| formula | symmetry | functional | computed band gap [eV] |
|---|---|---|---|
| rhombohedral PbTlTeCl | R3m | r2SCAN | 1.2 |